DFT results

Q: What does r2SCAN, with independent particles give for Ca<sub>6</sub>AuGa intermetallic in P2<sub>1</sub>/m (gap: HSE06, wavelength: 248, period: 100, width: 30, height: 150)?
A: The Re(ñ) of the film at 248 nm is 1.62 and the film extinction coefficient at 248 nm is 1.14.

Q: What does r2SCAN+D4, with independent particles give for α-GeTe in R3m (gap: own, wavelength: 248, period: 100, width: 30, height: 150)?
A: The Re(ñ) of the film at 248 nm is 1.13 and the film extinction coefficient at 248 nm is 2.26.

Task: estimate the PBEsol, with independent particles result for Ti2GeN in P63/mmc (gap: HSE06, wavelength: 248, period: 100, width: 30, height: 150).
Answer: Re(ñ) of the film at 248 nm 2.51 and film extinction coefficient at 248 nm 2.39

Q: What does r2SCAN, with independent particles give for copper nickel tin oxide (Cu<sub>2</sub>NiSnO<sub>4</sub>) in P2/m (gap: own, wavelength: 248, period: 100, width: 30, height: 150)?
A: The Re(ñ) of the film at 248 nm is 1.67 and the film extinction coefficient at 248 nm is 1.20.

Task: estimate the r2SCAN+rVV10 with the gap of G₀W₀@r2SCAN, with independent particles result for Pb<sub>2</sub>As<sub>3</sub>O<sub>6</sub>Br in P2<sub>1</sub>/m (gap: G0W0, wavelength: 248, period: 100, width: 30, height: 150).
Answer: Re(ñ) of the film at 248 nm 2.48 and film extinction coefficient at 248 nm 0.01

Task: estimate the r2SCAN with the gap of VASP's G₀W₀@r2SCAN, with independent particles result for strontium ruthenium oxide (SrRuO<sub>4</sub>) in I4<sub>1</sub>/a (gap: G0W0, wavelength: 248, period: 100, width: 30, height: 150).
Answer: Re(ñ) of the film at 248 nm 2.51 and film extinction coefficient at 248 nm 1.07

Q: What does PBEsol, with independent particles give for Ti<sub>2</sub>GaN MAX phase (gap: HSE06, wavelength: 248, period: 100, width: 30, height: 150)?
A: The Re(ñ) of the film at 248 nm is 2.54 and the film extinction coefficient at 248 nm is 2.64.

Task: estimate the r2SCAN, with independent particles result for copper nickel oxide (CuNi<sub>3</sub>O<sub>6</sub>) in P-1 (gap: HSE06, wavelength: 248, period: 100, width: 30, height: 150).
Answer: Re(ñ) of the film at 248 nm 1.59 and film extinction coefficient at 248 nm 1.51

Q: What does r2SCAN with the gap of HSE06, with independent particles give for potassium iron oxide (K<sub>4</sub>Fe<sub>2</sub>O<sub>5</sub>) in P2<sub>1</sub>/c (gap: HSE06, wavelength: 248, period: 100, width: 30, height: 150)?
A: The Re(ñ) of the film at 248 nm is 2.15 and the film extinction coefficient at 248 nm is 0.84.

Q: What does r2SCAN, with independent particles give for Sc<sub>3</sub>Co<sub>2</sub>ZnIn<sub>3</sub> intermetallic in P-62m (gap: HSE06, wavelength: 248, period: 100, width: 30, height: 150)?
A: The Re(ñ) of the film at 248 nm is 1.58 and the film extinction coefficient at 248 nm is 2.46.

Q: What does r2SCAN, with independent particles give for Mn<sub>4</sub>FeGa intermetallic in Amm2 (gap: HSE06, wavelength: 248, period: 100, width: 30, height: 150)?
A: The Re(ñ) of the film at 248 nm is 1.81 and the film extinction coefficient at 248 nm is 2.38.

Q: What does PBEsol, with independent particles give for Pd<sub>2</sub>CuCd intermetallic in P4/mmm (gap: HSE06, wavelength: 248, period: 100, width: 30, height: 150)?
A: The Re(ñ) of the film at 248 nm is 1.58 and the film extinction coefficient at 248 nm is 1.81.

Q: What does r2SCAN with the gap of VASP's r2SCAN, with independent particles give for Sr2Ca2Bi2O in I4/mmm (gap: own, wavelength: 248, period: 100, width: 30, height: 150)?
A: The Re(ñ) of the film at 248 nm is 2.16 and the film extinction coefficient at 248 nm is 1.98.

Q: What does r2SCAN+U with the gap of HSE06, with independent particles give for Sr<sub>2</sub>NiMoO<sub>6</sub> (strontium nickel molybdate) in I4/m (gap: HSE06, wavelength: 248, period: 100, width: 30, height: 100)?
A: The Re(ñ) of the film at 248 nm is 2.75 and the film extinction coefficient at 248 nm is 1.60.

Q: What does r2SCAN+rVV10, with independent particles give for Ag25Bi3O18 in P-3 (gap: own, wavelength: 248, period: 100, width: 30, height: 150)?
A: The Re(ñ) of the film at 248 nm is 1.97 and the film extinction coefficient at 248 nm is 1.58.

Q: What does r2SCAN with the gap of HSE06, with independent particles give for BeB<sub>2</sub>C<sub>2</sub> in Pmmn (gap: HSE06, wavelength: 248, period: 100, width: 30, height: 200)?
A: The Re(ñ) of the film at 248 nm is 2.83 and the film extinction coefficient at 248 nm is 1.71.

Task: estimate the r2SCAN, with independent particles result for tetragonal RuSbO4 in I41md, tetragonal (gap: own, wavelength: 248, period: 100, width: 30, height: 150).
Answer: Re(ñ) of the film at 248 nm 2.35 and film extinction coefficient at 248 nm 0.68

Task: estimate the PBEsol, with independent particles result for PrMgGa intermetallic in P-62m (gap: HSE06, wavelength: 248, period: 100, width: 30, height: 150).
Answer: Re(ñ) of the film at 248 nm 1.35 and film extinction coefficient at 248 nm 2.44

Q: What does PBEsol, with independent particles give for La<sub>3</sub>Sb<sub>2</sub>Te in Immm (gap: HSE06, wavelength: 248, period: 100, width: 30, height: 150)?
A: The Re(ñ) of the film at 248 nm is 2.36 and the film extinction coefficient at 248 nm is 2.24.

Task: estimate the r2SCAN+rVV10, with independent particles result for Sn<sub>3</sub>Te<sub>2</sub>Se in Pnma (gap: own, wavelength: 248, period: 100, width: 30, height: 150).
Answer: Re(ñ) of the film at 248 nm 1.43 and film extinction coefficient at 248 nm 2.61

Q: What does r2SCAN with the gap of VASP's G₀W₀@r2SCAN, with independent particles give for K2NiF4-type Sr<sub>2</sub>MnO<sub>4</sub> (gap: G0W0, wavelength: 248, period: 100, width: 30, height: 150)?
A: The Re(ñ) of the film at 248 nm is 2.40 and the film extinction coefficient at 248 nm is 1.04.

Task: estimate the r2SCAN, with independent particles result for α-titanium(II) oxide (gap: HSE06, wavelength: 248, period: 100, width: 30, height: 150).
Answer: Re(ñ) of the film at 248 nm 1.91 and film extinction coefficient at 248 nm 0.99

Task: estimate the PBEsol, with independent particles result for tin tantalum sulfide (SnTaS<sub>2</sub>) in P6<sub>3</sub>/mmc (gap: HSE06, wavelength: 248, period: 100, width: 30, height: 150).
Answer: Re(ñ) of the film at 248 nm 2.81 and film extinction coefficient at 248 nm 2.26